Computed values

When Sc4PAsBi2 (space group P2/m, No. 10) is calculated with PET-OMat-S (machine-learned potential), the Debye temperature from elastic constants is 252.9 K.